Computed values

Task: estimate the r²SCAN+rVV10 result for a full inhibitor layer of butanethiol (bound by BuSH → C4H9S* + ½ H2) on W(110), with half a layer of O in threefold hollows (2×1) (1.70 nm² cell, 5.3 molecules per nm²).
Answer: work function 3.27 eV

Q: What does r²SCAN+rVV10 give for an inhibitor layer of butanethiol (bound by BuSH → C4H9S* + ½ H2) on clean ruthenium (10-10) surface (0.92 nm² slab cell, inhibitor loading 1.1 molecules/nm²) (remark: its electronic state is in doubt)?
A: The work function is 4.05 eV.

Task: estimate the r²SCAN+rVV10 result for a full inhibitor layer of butylphosphonic acid (bound by BuPO3H2 → PC4H10O3* + ½ H2) on bare cubic TaN(100), distorted (1.54 nm² cell, 5.2 molecules per nm²) (remark: its electronic state is in doubt; r2SCAN+rVV10's magnetism here may be an artefact).
Answer: work function 2.48 eV

Q: What does r²SCAN+rVV10 give for an inhibitor layer of butanethiol (bound by BuSH → C4H9S* + ½ H2) on bare Cu(100) (1.01 nm² cell, 1.0 molecules per nm²)?
A: The work function is 3.81 eV.

Q: What does r²SCAN+rVV10 give for a full inhibitor layer of CF3C2H4SH (bound by CF3C2H4SH → C3H4SF3* + ½ H2) on bare TiN(100) (1.78 nm² cell, 5.6 molecules per nm²) (remark: its electronic state is in doubt; the full layer is bonded otherwise than a lone molecule)?
A: The work function is 5.85 eV.

Q: What does r²SCAN+rVV10 give for a full inhibitor layer of (dimethylamino)trimethylsilane (bound by SiMe3(NMe2) → SiC5H14N* + ½ H2) on clean rhodium (111) surface (0.99 nm² slab cell, inhibitor loading 2.0 molecules/nm²)?
A: The work function is 3.41 eV.

Q: What does r²SCAN+rVV10 give for an inhibitor layer of 1-hexene (bound by BuCHCH2 → BuCHCH2*) on clean molybdenum (110) surface (1.54 nm² slab cell, inhibitor loading 0.7 molecules/nm²) (remark: another form of the layer is likelier)?
A: The work function is 4.15 eV.

Q: What does r²SCAN+rVV10 give for a full inhibitor layer of butanethiol (bound by BuSH → C4H9S* + ½ H2) on clean iridium (111) surface (1.59 nm² slab cell, inhibitor loading 5.7 molecules/nm²)?
A: The work function is 3.22 eV.